amorphous gallium-zinc oxide (2:1 Ga:Zn), O atom (bonded to 1 Ga and 2 Zn; 2.95 Å from the defect) at interstitial H (charge -1; as H on metal; nearest metals Ga at 1.5 Å, Ga at 3.3 Å, Zn at 3.3 Å, Ga at 3.3 Å and Ga at 3.4 Å) by r2SCAN (remark: such values missed their lab check; a learned potential made the glass; usually not the lowest form at this charge; includes a lasting rearrangement of the glass) → quadrupole coupling C_Q of ¹⁷O 4.39 MHz, field-gradient asymmetry η 0.71
melt-quenched amorphous InGaZnO4 (quench rate 3 K/ps), O atom (bonded to 1 In, 1 Ga and 1 Zn; 3.15 Å from the defect) at an O vacancy (charge 0; the missing O was bonded to 1 In, 1 Ga and 1 Zn; nearest metals Ga at 1.6 Å, Zn at 1.6 Å, In at 1.9 Å, Ga at 3.5 Å and Ga at 3.6 Å) by HSE06 on r2SCAN geometries (remark: such values missed their lab check; a learned potential made the glass) → quadrupole coupling C_Q of ¹⁷O 3.89 MHz
amorphous mixed oxide of indium, gallium and zinc in the atomic proportions 2:1:3, O atom (bonded to 1 In and 2 Zn; 3.28 Å from the defect) at an O vacancy (charge 0; the missing O was bonded to 1 Ga and 3 Zn; nearest metals Ga at 1.6 Å, Zn at 1.7 Å, Zn at 1.9 Å, Zn at 2.4 Å and Zn at 3.4 Å) by LAK on r2SCAN geometries (remark: such values missed their lab check; a learned potential made the glass) → quadrupole coupling C_Q of ¹⁷O 5.51 MHz
amorphous In-Ga oxide (In:Ga = 2:1), O atom (bonded to 4 In; 2.37 Å from the defect) at interstitial H (charge +1; as a hydroxyl; nearest metals In at 2.5 Å, Ga at 2.6 Å, In at 2.6 Å, Ga at 2.8 Å and In at 2.8 Å) by HSE06 on r2SCAN geometries (remark: such values missed their lab check; a learned potential made the glass; the sign means little, as η is near 1) → quadrupole coupling C_Q of ¹⁷O 2.32 MHz
amorphous gallium-zinc oxide (5:1 Ga:Zn), O atom (bonded to 4 Ga; 3.78 Å from the defect) at an O vacancy with one H 2.4 Å away (charge -1; as H on metal; the missing O was bonded to 3 Ga; the metals nearest to the vacant site are Ga at 1.5 Å, Ga at 1.7 Å, Ga at 2.1 Å, Ga at 3.1 Å and Zn at 3.4 Å) by HSE06 on r2SCAN geometries (remark: such values missed their lab check; a learned potential made the glass; metals trap two of the electrons) → quadrupole coupling C_Q of ¹⁷O -1.55 MHz
amorphous indium-gallium oxide (1:2 In:Ga), O atom (bonded to 2 In and 1 Ga; to 3 In and 1 Ga without the defect; 2.24 Å from the defect) at an O vacancy (charge +2; the missing O was bonded to 2 In and 1 Ga; nearest metals Ga at 2.2 Å, In at 2.5 Å, Ga at 2.5 Å, In at 2.9 Å and In at 3.5 Å) by HSE06 on r2SCAN geometries (remark: such values missed their lab check; a learned potential made the glass) → quadrupole coupling C_Q of ¹⁷O 4.89 MHz
amorphous indium-zinc oxide (1:2 In:Zn), O atom (bonded to 4 In; 3.43 Å from the defect) at an O vacancy holding two H (charge 0; as two H on metals; the missing O was bonded to 2 In and 2 Zn; nearest metals Zn at 1.9 Å, In at 2.4 Å, Zn at 2.6 Å, In at 2.8 Å and Zn at 3.0 Å) by LAK on r2SCAN geometries (remark: such values missed their lab check; a learned potential made the glass) → quadrupole coupling C_Q of ¹⁷O 1.95 MHz
amorphous indium-gallium oxide (1:5 In:Ga), O atom (bonded to 2 In and 1 Ga; to 2 In and 2 Ga without the defect; 2.35 Å from the defect) at an O vacancy holding one H (charge -1; as H on metal; the missing O was bonded to 3 Ga; nearest metals Ga at 2.0 Å, Ga at 2.2 Å, Ga at 2.2 Å, Ga at 3.4 Å and In at 3.5 Å) by r2SCAN (remark: such values missed their lab check; a learned potential made the glass; it may ionize in a larger cell; metals trap two of the electrons, and in HSE06 such forms are almost never as stable as charge +1) → quadrupole coupling C_Q of ¹⁷O -5.15 MHz, field-gradient asymmetry η 0.41
amorphous gallium-zinc oxide (1:1 Ga:Zn), O atom (bonded to 1 Ga and 3 Zn; 2.49 Å from the defect) at an O vacancy holding one H (charge -1; as H on metal; the missing O was bonded to 2 Ga and 2 Zn; nearest metals Ga at 1.1 Å, Ga at 1.7 Å, Zn at 2.3 Å, Zn at 2.4 Å and Zn at 3.5 Å) by HSE06 on r2SCAN geometries (remark: such values missed their lab check; a learned potential made the glass; metals trap two of the electrons) → quadrupole coupling C_Q of ¹⁷O -3.11 MHz
amorphous mixed oxide of indium, gallium and zinc in the atomic proportions 2:3:1, O atom (bonded to 1 In, 2 Ga and 1 Zn; 2.70 Å from the defect) at an O vacancy with one H 6.0 Å away (charge -1; as H on metal; the missing O was bonded to 1 In and 2 Ga; the metals nearest to the vacant site are In at 2.0 Å, Zn at 2.3 Å, Ga at 2.5 Å, Ga at 3.0 Å and In at 3.1 Å) by HSE06 on r2SCAN geometries (remark: such values missed their lab check; a learned potential made the glass; it may ionize in a larger cell; metals trap two of the electrons, and in HSE06 such forms are almost never as stable as charge +1) → quadrupole coupling C_Q of ¹⁷O 1.89 MHz
amorphous In-Ga-Zn oxide (In:Ga:Zn = 3:2:1), O atom (bonded to 2 In and 1 Ga; 3.98 Å from the defect) at an O vacancy holding one H (charge +1; as H on metal; the missing O was bonded to 1 In, 2 Ga and 1 Zn; nearest metals Ga at 1.9 Å, In at 2.4 Å, Zn at 2.5 Å, Ga at 2.6 Å and Ga at 3.5 Å) by LAK on r2SCAN geometries (remark: such values missed their lab check; a learned potential made the glass) → quadrupole coupling C_Q of ¹⁷O 5.57 MHz
amorphous gallium-zinc oxide (1:2 Ga:Zn), O atom (bonded to 1 Ga and 2 Zn; 2.86 Å from the defect) at an O vacancy holding one H (charge +1; as H on metal; the missing O was bonded to 1 Ga and 3 Zn; nearest metals Zn at 1.8 Å, Zn at 1.9 Å, Zn at 2.8 Å, Ga at 3.0 Å and Zn at 3.2 Å) by LAK on r2SCAN geometries (remark: such values missed their lab check; a learned potential made the glass; includes a lasting rearrangement of the glass) → quadrupole coupling C_Q of ¹⁷O 4.77 MHz
amorphous indium-zinc oxide (2:1 In:Zn), O atom (bonded to 2 In and 2 Zn at 1.97 to 2.24 Å), non-defective cell, melt-quench realization 3 by r2SCAN with semicore states (remark: such values missed their lab check; a learned potential made the glass; the sign means little, as η is near 1) → quadrupole coupling C_Q of ¹⁷O 1.76 MHz
amorphous mixed oxide of indium, gallium and zinc in the atomic proportions 1:4:1, O atom (bonded to 3 Ga; 2.81 Å from the defect) at an O vacancy (charge +2; the missing O was bonded to 2 Ga and 1 Zn; nearest metals Ga at 2.3 Å, Zn at 2.4 Å, Ga at 2.6 Å, Ga at 3.5 Å and Ga at 3.6 Å) by r2SCAN (remark: such values missed their lab check; a learned potential made the glass) → quadrupole coupling C_Q of ¹⁷O 4.99 MHz, field-gradient asymmetry η 0.68
amorphous In-Zn oxide (In:Zn = 5:1), O atom (bonded to 4 In; 3.88 Å from the defect) at an O vacancy holding two H (charge 0; as two H on metals; the missing O was bonded to 3 In; nearest metals In at 1.8 Å, In at 2.2 Å, In at 2.3 Å, In at 3.1 Å and In at 3.3 Å) by r2SCAN (remark: such values missed their lab check; a learned potential made the glass; includes a lasting rearrangement of the glass) → quadrupole coupling C_Q of ¹⁷O 2.51 MHz, field-gradient asymmetry η 0.67
amorphous In-Ga-Zn oxide (In:Ga:Zn = 4:1:1), O atom (bonded to 2 In, 1 Ga and 1 Zn; 3.11 Å from the defect) at interstitial H (charge +1; as a hydroxyl; nearest metals Ga at 2.7 Å, Ga at 2.7 Å, In at 2.8 Å, In at 2.8 Å and In at 3.0 Å) by LAK on r2SCAN geometries (remark: such values missed their lab check; a learned potential made the glass) → quadrupole coupling C_Q of ¹⁷O 2.24 MHz
amorphous mixed oxide of indium, gallium and zinc in the atomic proportions 1:1:4, O atom (bonded to 1 In, 1 Ga and 2 Zn; 3.78 Å from the defect) at interstitial H (charge +1; as a hydroxyl; nearest metals Zn at 2.3 Å, Ga at 2.4 Å, Zn at 2.5 Å, Ga at 2.6 Å and Zn at 3.1 Å) by LAK on r2SCAN geometries (remark: such values missed their lab check; a learned potential made the glass; includes a lasting rearrangement of the glass) → quadrupole coupling C_Q of ¹⁷O 3.49 MHz
amorphous mixed oxide of indium, gallium and zinc in the atomic proportions 2:1:2, O atom (bonded to 2 In, 1 Ga and 1 Zn; 3.20 Å from the defect) at an O vacancy holding one H (charge -1; as H on metal; the missing O was bonded to 3 In and 1 Zn; nearest metals In at 1.8 Å, In at 2.2 Å, Zn at 2.2 Å, In at 2.3 Å and Zn at 3.7 Å) by LAK on r2SCAN geometries (remark: such values missed their lab check; a learned potential made the glass; it may ionize in a larger cell; metals trap two of the electrons, and in HSE06 such forms are almost never as stable as charge +1) → quadrupole coupling C_Q of ¹⁷O 3.40 MHz
amorphous In-Zn oxide (In:Zn = 1:5), O atom (bonded to 4 Zn; 3.03 Å from the defect) at an O vacancy (charge +2; the missing O was bonded to 1 In and 3 Zn; nearest metals Zn at 2.2 Å, In at 2.3 Å, Zn at 2.3 Å, Zn at 2.5 Å and Zn at 3.3 Å) by LAK on r2SCAN geometries (remark: such values missed their lab check; a learned potential made the glass; the sign means little, as η is near 1) → quadrupole coupling C_Q of ¹⁷O 1.77 MHz
amorphous indium-gallium oxide (3:1 In:Ga), O atom (bonded to 3 In at 2.05 to 2.13 Å), non-defective cell, melt-quench realization 6 by LAK on r2SCAN geometries (remark: such values missed their lab check; a learned potential made the glass) → quadrupole coupling C_Q of ¹⁷O 4.44 MHz
amorphous mixed oxide of indium, gallium and zinc in the atomic proportions 1:3:6, O atom (bonded to 1 In, 1 Ga and 2 Zn; 3.15 Å from the defect) at interstitial H (charge -1; as H on metal; nearest metals Zn at 1.7 Å, Zn at 1.8 Å, Zn at 1.9 Å, Zn at 2.4 Å and Ga at 3.1 Å) by LAK on r2SCAN geometries (remark: such values missed their lab check; a learned potential made the glass; usually not the lowest form at this charge; includes a lasting rearrangement of the glass) → quadrupole coupling C_Q of ¹⁷O -2.35 MHz
amorphous mixed oxide of indium, gallium and zinc in the atomic proportions 1:2:1, O atom (bonded to 2 In and 1 Ga; 3.56 Å from the defect) at interstitial H (charge +1; as a hydroxyl; nearest metals Ga at 2.4 Å, Ga at 2.4 Å, Zn at 2.6 Å, Zn at 2.7 Å and In at 2.8 Å) by LAK on r2SCAN geometries (remark: such values missed their lab check; a learned potential made the glass) → quadrupole coupling C_Q of ¹⁷O 4.53 MHz
amorphous mixed oxide of indium, gallium and zinc in the atomic proportions 5:1:3, O atom (bonded to 3 In and 1 Ga; 3.26 Å from the defect) at interstitial H (charge +1; as a hydroxyl; nearest metals In at 2.6 Å, In at 2.6 Å, In at 2.7 Å, In at 2.7 Å and In at 2.8 Å) by HSE06 on r2SCAN geometries (remark: such values missed their lab check; a learned potential made the glass) → quadrupole coupling C_Q of ¹⁷O -2.46 MHz